Simulation summary

Task: estimate the r2SCAN+rVV10 result for C11H5F4NO (P-1, no. 2).
Answer: average atomic basin volume of carbon from Bader analysis 8.9 Å3, average atomic basin volume of hydrogen from Bader analysis 4.5 Å3, average atomic basin volume of oxygen from Bader analysis 16.8 Å3, average atomic basin volume of nitrogen from Bader analysis 15.7 Å3 and average atomic basin volume of fluorine from Bader analysis 15.6 Å3

Q: What does r2SCAN+rVV10 give for Mg3SnCl8 (R-3m, no. 166)?
A: The hole effective mass in the ab plane is 1.2 mₑ and the hole effective mass along [001] is 7.5 mₑ.

Q: What does r2SCAN+rVV10 give for TlAt5 (Cm)?
A: The volume is 47.5 A^3/atom.

Task: estimate the r2SCAN result for CaAgIn (P-62m, no. 189).
Answer: shortest Ag–In bond length 2.88 Å and shortest Ca–Ag bond length 3.15 Å

Task: estimate the HSE06 result for K7Ag3O8 (P1, no. 1).
Answer: theoretical direct gap Eg^dir 2.73 eV and theoretical Eg (with SOC) 2.71 eV

Q: What does r2SCAN+rVV10 shifted to the HSE06 gap give for RbCeGeS4 (P21/m, no. 11)?
A: The index of refraction at 589 nm for light polarized 28° from the c-axis is 2.05, the refractive index for 589 nm light polarised parallel to the b-axis is 2.09 and the 589 nm refractive index along an indicatrix axis inclined at 10° to a is 2.13.

Q: What does r2SCAN give for AgCd2GaS4 (Pmn21)?
A: The me* along c is 0.17 mₑ, the electron effective mass along the b axis is 0.18 mₑ and the electron effective mass along the a axis is 0.19 mₑ.

Task: estimate the r2SCAN result for Mg2SnSiN4 (I-42m, no. 121).
Answer: Bader partial charge averaged over Mg sites 1.69 e, Bader partial charge averaged over Sn sites 1.95 e, Bader partial charge averaged over Si sites 3.13 e and Bader partial charge averaged over N sites -2.12 e

Task: estimate the r2SCAN result for CuAu2Zn4 (R-3m, no. 166).
Answer: plasma frequency 7.41 eV, rms band velocity at the Fermi level 11.1 ×10⁵ m/s, product of electrical resistivity ρ and carrier mean free path λ 10.6 ×10⁻¹⁶ Ω m², smallest principal plasma frequency 6.11 eV, maximum plasma energy ħω_p 7.98 eV and product of bulk resistivity and mean free path (ρ0λ) along the optimal axis 9.44 ×10⁻¹⁶ Ω m²

Task: estimate the r2SCAN+rVV10 result for C4H4BrN2NaO3 (C2/c, no. 15).
Answer: B0 23 GPa

Q: What does r2SCAN give for CeAc2UO8 (P2/m, no. 10)?
A: The volume is 15.0 A^3/atom.

Task: estimate the r2SCAN result for V2Pd3Pt (Pmm2, no. 25).
Answer: E_f -0.40 eV/atom

Q: What does r2SCAN give for Cu2HgO (I41/amd)?
A: The CBM effective mass is 0.51 mₑ.

Q: What does r2SCAN give for Au5InSb2 (P21/m)?
A: The volume is 22.1 A^3/atom.

Q: What does r2SCAN give for WFe3Al2 (P4/mmm, no. 123)?
A: The CIELAB lightness L* is 76, the CIE a* is 0.00, the b* value is 4 and the C*ab is 4.

Q: What does r2SCAN give for ScNb2 (I4/mmm, no. 139) (remark: metallic, and in good metals electrons carry most of the heat)?
A: The K/μ is 3.13, the longitudinal sound velocity vL is 4.83 km/s, the transverse sound velocity is 2.29 km/s, the vm is 2.58 km/s, the θD is 282 K and the glass limit of κ_lat is 0.71 W/m·K.